Computed values

Crystal	Space group	Case	Method	Remark	top zone-centre optical mode [cm^-1]
In3GaP3Sb	R3m, rhombohedral	-3% uniaxial strain along [1-100]	r²SCAN	without LO-TO splitting	356